{"compound": "monoclinic HfO2", "system": "complex of a niobium atom occupying a hafnium lattice site and a barium atom occupying a hafnium lattice site, most stable geometry for each charge state", "method": "r²SCAN", "remark": "not checked against measurements", "lowest eigenvalue of the elastic dipole tensor in charge state -1, with the Fermi level at the VBM (positive for lattice expansion) [eV]": 12.6, "second-largest principal value of the elastic dipole tensor P_ij at q = -1 with the Fermi level at the valence band edge (positive sign for expansion) [eV]": 23.7, "largest elastic dipole eigenvalue at charge -1, Fermi energy at the valence-band maximum (positive if the lattice expands) [eV]": 31.7}
{"compound": "cubic GaAs", "system": "osmium atom occupying a gallium lattice site, most stable geometry for each charge state", "method": "HSE06", "lowest principal elastic dipole moment at charge 0 (positive sign: defect expands the lattice) [eV]": -3.3, "second-largest principal component of the elastic dipole tensor for charge state 0 (positive if the defect expands the lattice) [eV]": -3.1, "largest principal value of the elastic dipole tensor in charge state 0 (positive for lattice expansion) [eV]": 2.5}
{"compound": "α-GaN", "system": "complex of a lithium interstitial defect and a calcium atom occupying a gallium lattice site, most stable geometry for each charge state", "method": "HSE06", "remark": "not checked against measurements", "lowest eigenvalue of the elastic dipole tensor in charge state +1, with the Fermi level at the VBM (positive for lattice expansion) [eV]": 13.0, "second-largest principal value of the elastic dipole tensor P_ij at q = +1 with the Fermi level at the valence band edge (positive sign for expansion) [eV]": 19.3, "largest elastic dipole eigenvalue at charge +1, Fermi energy at the valence-band maximum (positive if the lattice expands) [eV]": 22.5}
{"compound": "zinc blende ZnS", "space_group": "F-43m", "system": "complex of a hydrogen interstitial defect and a silver atom occupying a zinc lattice site, most stable geometry for each charge state", "method": "r²SCAN", "remark": "the pair may not be bound; not checked against measurements", "lowest eigenvalue of the elastic dipole tensor in charge state -2, with the Fermi level at the VBM (positive for lattice expansion) [eV]": 4.5, "second-largest principal value of the elastic dipole tensor P_ij at q = -2 with the Fermi level at the valence band edge (positive sign for expansion) [eV]": 6.1, "largest elastic dipole eigenvalue at charge -2, Fermi energy at the valence-band maximum (positive if the lattice expands) [eV]": 7.6}
{"compound": "β-Si3N4", "system": "complex of a silicon-on-nitrogen antisite and a hafnium atom occupying a silicon lattice site, most stable geometry for each charge state", "method": "r²SCAN", "remark": "the pair may not be bound; not checked against measurements", "lowest eigenvalue of the elastic dipole tensor in charge state -1, with the Fermi level at the VBM (positive for lattice expansion) [eV]": 13.4, "second-largest principal value of the elastic dipole tensor P_ij at q = -1 with the Fermi level at the valence band edge (positive sign for expansion) [eV]": 19.7, "largest elastic dipole eigenvalue at charge -1, Fermi energy at the valence-band maximum (positive if the lattice expands) [eV]": 35.7}
{"compound": "wurtzite ZnO", "space_group": "P6_3mc", "system": "complex of a sulfur atom occupying an oxygen lattice site and a sodium atom occupying a zinc lattice site, most stable geometry for each charge state", "method": "DD-r2SCAN", "remark": "not checked against measurements", "lowest eigenvalue of the elastic dipole tensor in charge state +1, with the Fermi level at the VBM (positive for lattice expansion) [eV]": 11.4, "second-largest principal value of the elastic dipole tensor P_ij at q = +1 with the Fermi level at the valence band edge (positive sign for expansion) [eV]": 18.7, "largest elastic dipole eigenvalue at charge +1, Fermi energy at the valence-band maximum (positive if the lattice expands) [eV]": 21.5}
{"compound": "monoclinic ZrO2", "space_group": "P2_1/c", "system": "complex of a silicon atom occupying a zirconium lattice site and a germanium atom occupying a zirconium lattice site, most stable geometry for each charge state", "method": "r²SCAN", "remark": "the supercell may bias an open shell's anisotropy; not checked against measurements", "lowest eigenvalue of the elastic dipole tensor in charge state +1, with the Fermi level at the VBM (positive for lattice expansion) [eV]": -12.1, "second-largest principal value of the elastic dipole tensor P_ij at q = +1 with the Fermi level at the valence band edge (positive sign for expansion) [eV]": -7.9, "largest elastic dipole eigenvalue at charge +1, Fermi energy at the valence-band maximum (positive if the lattice expands) [eV]": 1.7}
{"compound": "4H-SiC", "space_group": "P63mc", "system": "Be on Si's site next to S on C's site, in its lowest form at each charge", "method": "HSE06", "remark": "not checked against measurements", "lowest eigenvalue of the elastic dipole tensor in charge state +1, with the Fermi level at the VBM (positive for lattice expansion) [eV]": 8.1, "second-largest principal value of the elastic dipole tensor P_ij at q = +1 with the Fermi level at the valence band edge (positive sign for expansion) [eV]": 9.7, "largest elastic dipole eigenvalue at charge +1, Fermi energy at the valence-band maximum (positive if the lattice expands) [eV]": 13.3}
{"compound": "alpha-Al2O3", "system": "complex of a hydrogen interstitial defect and a carbon atom occupying an aluminum lattice site, most stable geometry for each charge state", "method": "DD-r2SCAN", "remark": "not checked against measurements", "lowest principal elastic dipole moment at charge 0 (positive sign: defect expands the lattice) [eV]": -4.1, "second-largest principal component of the elastic dipole tensor for charge state 0 (positive if the defect expands the lattice) [eV]": -4.1, "largest principal value of the elastic dipole tensor in charge state 0 (positive for lattice expansion) [eV]": 15.4}
{"compound": "anatase TiO2", "space_group": "I4_1/amd", "system": "copper interstitial defect, ground-state configuration along the migration path", "method": "PBEsol", "remark": "not checked against measurements", "lowest eigenvalue of the elastic dipole tensor in charge state +1, with the Fermi level at the VBM (positive for lattice expansion) [eV]": 7.5, "second-largest principal value of the elastic dipole tensor P_ij at q = +1 with the Fermi level at the valence band edge (positive sign for expansion) [eV]": 8.6, "largest elastic dipole eigenvalue at charge +1, Fermi energy at the valence-band maximum (positive if the lattice expands) [eV]": 8.6}
{"compound": "hexagonal La2O3", "space_group": "P-3m1", "system": "complex of a silicon atom occupying a lanthanum lattice site and a nitrogen atom occupying an oxygen lattice site, most stable geometry for each charge state", "method": "DD-r2SCAN", "remark": "not checked against measurements", "lowest eigenvalue of the elastic dipole tensor in charge state +2, with the Fermi level at the VBM (positive for lattice expansion) [eV]": -14.7, "second-largest principal value of the elastic dipole tensor P_ij at q = +2 with the Fermi level at the valence band edge (positive sign for expansion) [eV]": -5.9, "largest elastic dipole eigenvalue at charge +2, Fermi energy at the valence-band maximum (positive if the lattice expands) [eV]": 2.7}
{"compound": "cassiterite (SnO2)", "system": "scandium atom occupying a tin lattice site, most stable geometry for each charge state", "method": "r²SCAN", "remark": "not checked against measurements", "lowest eigenvalue of the elastic dipole tensor in charge state -1, with the Fermi level at the VBM (positive for lattice expansion) [eV]": 1.1, "second-largest principal value of the elastic dipole tensor P_ij at q = -1 with the Fermi level at the valence band edge (positive sign for expansion) [eV]": 2.5, "largest elastic dipole eigenvalue at charge -1, Fermi energy at the valence-band maximum (positive if the lattice expands) [eV]": 5.1}